{"compound": "trigonal Al3Ni5", "space_group": "P3m1, #156", "method": "DFT (PBEsol)", "density [g cm⁻³]": 6.522, "mean NN distance [angstrom]": 2.430, "unit cell dimension a [angstrom]": 2.641, "c-axis lattice parameter [angstrom]": 15.78, "average distance from the Ni site to its 12 nearest neighbors [angstrom]": 2.545, "experiment": "Al3Ni5 (Cmmm): density 6.7 g/cm³"}
{"compound": "orthorhombic Co2Ir3", "space_group": "Cmmm, #65", "method": "DFT (PBEsol)", "density [g cm⁻³]": 18.18, "mean NN distance [angstrom]": 2.451, "unit cell dimension a [angstrom]": 3.895, "lattice parameter b [angstrom]": 12.34, "c-axis lattice parameter [angstrom]": 2.640, "d_avg (Ir site to first-shell neighbours) [angstrom]": 2.669}
{"compound": "NaSrGeNbO6", "space_group": "F-43m", "method": "hybrid DFT (HSE06)", "density [g cm⁻³]": 5.412, "mean NN distance [angstrom]": 2.062, "unit cell dimension a [angstrom]": 7.701, "average distance from the Ge site to its 6 nearest neighbors [angstrom]": 1.887}
{"compound": "rhombohedral Pb4Se3Te2Zn", "space_group": "R-3m, #166", "method": "hybrid DFT (HSE06)", "density [g cm⁻³]": 7.931, "mean NN distance [angstrom]": 3.029, "unit cell dimension a [angstrom]": 4.335, "c-axis lattice parameter [angstrom]": 53.51, "average distance from the Zn site to its 6 nearest neighbors [angstrom]": 2.833}
{"compound": "orthorhombic ordered SnHgTe0.75Se1.25", "space_group": "Cmm2, #35", "method": "r2SCAN+rVV10", "density [g cm⁻³]": 6.981, "mean NN distance [angstrom]": 2.777, "unit cell dimension a [angstrom]": 8.836, "lattice parameter b [angstrom]": 9.109, "c-axis lattice parameter [angstrom]": 12.14, "average distance from the Hg site to its 8 nearest neighbors [angstrom]": 3.002}
{"compound": "Ta4CoNi3Si4", "space_group": "Pmm2", "method": "DFT (r2SCAN)", "density [g cm⁻³]": 9.894, "mean NN distance [angstrom]": 2.384, "unit cell dimension a [angstrom]": 3.945, "lattice parameter b [angstrom]": 3.968, "c-axis lattice parameter [angstrom]": 11.48, "d_avg (Ta site to first-shell neighbours) [angstrom]": 2.690}
{"compound": "monoclinic CdCl3H3S", "space_group": "Pm, #6", "method": "rev-vdW-DF2", "density [g cm⁻³]": 2.931, "mean NN distance [angstrom]": 1.928, "unit cell dimension a [angstrom]": 5.166, "lattice parameter b [angstrom]": 5.191, "c-axis lattice parameter [angstrom]": 5.364, "lattice parameter β (conventional cell) [°]": 91.23}
{"compound": "monoclinic F6NNbO2", "space_group": "C2/m, #12", "system": "P = 1.5 GPa", "method": "r2SCAN+D3(BJ)", "density [g cm⁻³]": 3.394, "minimum distance from F to its nearest neighbors [angstrom]": 1.894}
{"compound": "monoclinic GePt5", "space_group": "C2/m, #12", "method": "DFT (r2SCAN)", "density [g cm⁻³]": 18.89, "mean NN distance [angstrom]": 2.538, "unit cell dimension a [angstrom]": 5.585, "lattice parameter b [angstrom]": 7.637, "c-axis lattice parameter [angstrom]": 8.693, "lattice parameter β (conventional cell) [°]": 96.32}
{"compound": "orthorhombic S4SnW", "space_group": "Pmma, #51", "method": "DFT (PBEsol)", "remark": "doubtful: the cells may differ in a second way, such as a distortion that only some of them made, so their differences needn't come from the stated change", "density [g cm⁻³]": 5.888, "mean NN distance [angstrom]": 2.322, "unit cell dimension a [angstrom]": 9.429, "lattice parameter b [angstrom]": 3.202, "c-axis lattice parameter [angstrom]": 8.047}
{"compound": "tetragonal Hg3S2Se", "space_group": "I-4m2, #119", "method": "DFT (r2SCAN)", "density [g cm⁻³]": 7.548, "mean NN distance [angstrom]": 2.594}
{"compound": "tetragonal thallium monotelluride (TlTe)", "space_group": "I4/mcm, #140", "method": "DFT (r2SCAN)", "density [g cm⁻³]": 8.026, "mean NN distance [angstrom]": 3.097, "unit cell dimension a [angstrom]": 8.623, "c-axis lattice parameter [angstrom]": 7.390, "average distance from the Te site to its 2 nearest neighbors [angstrom]": 2.911, "experiment": "TlTe (tetragonal, I4/mcm): density 8.42 g/cm³"}
{"compound": "monoclinic ordered BaIrAl3.5Ga0.5", "space_group": "P2/m, #10", "method": "DFT (r2SCAN)", "density [g cm⁻³]": 5.874, "mean NN distance [angstrom]": 2.673, "unit cell dimension a [angstrom]": 7.816, "lattice parameter b [angstrom]": 4.142, "c-axis lattice parameter [angstrom]": 8.013, "lattice parameter β (conventional cell) [°]": 90.36}
{"compound": "rhombohedral S6Ta3W", "space_group": "R3, #146", "method": "DFT (PBEsol)", "density [g cm⁻³]": 8.934, "mean NN distance [angstrom]": 2.420, "unit cell dimension a [angstrom]": 5.668, "c-axis lattice parameter [angstrom]": 18.42, "average distance from the Ta site to its 6 nearest neighbors [angstrom]": 2.453}
{"compound": "tetragonal O5Sr4Zn", "space_group": "I4, #79", "method": "hybrid DFT (HSE06)", "density [g cm⁻³]": 5.168, "mean NN distance [angstrom]": 2.323, "unit cell dimension a [angstrom]": 7.848, "c-axis lattice parameter [angstrom]": 5.173, "average distance from the Sr site to its 6 nearest neighbors [angstrom]": 2.551}
{"compound": "LiMg2AlSe4", "space_group": "I-4", "method": "hybrid DFT (HSE06)", "density [g cm⁻³]": 3.354, "mean NN distance [angstrom]": 2.462, "unit cell dimension a [angstrom]": 5.808, "c-axis lattice parameter [angstrom]": 11.69, "average distance from the Mg site to its 4 nearest neighbors [angstrom]": 2.580}